- AlCu2GaY in I4mm, at 5 GPa: SevenNet-l3i5 (machine-learned potential) volume 16.5 Å³ per atom
- CdS3Te2Zn4 in Imm2: PET-OMAD-S (machine-learned potential) (remark: without LO-TO splitting) highest zone-center phonon 295 cm⁻¹
- MgS4Se2Zn5 in P3m1: HSE06 lattice constant a 3.922 Å, lattice constant c 19.34 Å, density 4.107 g/cm³, mean distance to the nearest neighbour 2.384 Å, shortest distance from Mg to its first shell of neighbours 2.454 Å, longest distance from Mg to its first shell of neighbours 2.489 Å
- C10H8Br2F2Sb2Pt in P-1: r2SCAN+rVV10 calculated band gap 0.26 eV
- In2O4Pb in Fd-3m, on the lattice of CaIn2O4: HSEsol calculated band gap 3.09 eV
- As3GaIn3P in P3m1: r2SCAN lattice constant a 4.195 Å, lattice constant c 13.84 Å, density 5.275 g/cm³, mean distance to the nearest neighbour 2.544 Å, shortest distance from P to its first shell of neighbours 2.559 Å, longest distance from P to its first shell of neighbours 2.565 Å
- Ni7Co in R-3m: SevenNet-0 (machine-learned potential) formation energy 0.10 eV per atom
- Au4Ba2GaZn3 in P-4m2, +3% biaxial strain in the (001) plane: r2SCAN volume 23.3 Å³ per atom
- NbS2 in R-3m, +4.5% uniaxial strain along [1-100]: rVV10 volume 20.9 Å³ per atom
- As2Sn2Te5 in P-3m1, -1% biaxial strain in the (0001) plane: r2SCAN+rVV10 lattice constant a 4.191 Å, lattice constant c 17.46 Å, density 6.411 g/cm³, mean distance to the nearest neighbour 2.970 Å, shortest distance from As to its first shell of neighbours 2.840 Å, longest distance from As to its first shell of neighbours 3.034 Å
- Hf4S5Se5Ti in P3m1, +2% biaxial strain in the (0001) plane: r2SCAN+D3(BJ) calculated smallest direct gap 0.361 eV
- InLaO4Sr in I4mm: HSE06 calculated smallest direct gap 5.162 eV, hole mass (harmonic mean over directions) 0.678 m_e
- MnRu2 in P-3m1: PBEsol+SOC (remark: not the ground state) density of states within about 0.2 eV of the Fermi level 1.374 states/eV per atom, largest spin moment on one atom 2.489 μB, largest orbital moment on one atom, in size 0.043 μB
- Ag5Ti2 in I4/mmm, -1.5% uniaxial strain along [100]: PET-OMat-S (machine-learned potential) volume 17.6 Å³ per atom
- C10H4Br2N4S4 in P2_1/c, at 4 GPa: HSE06+D3(BJ) lowest optical phonon at the zone centre (negative if imaginary) 41.21 cm⁻¹
- CaCoGeNiSi in P4mm: r2SCAN density of states within about 0.4 eV of the Fermi level 0.545 states/eV per atom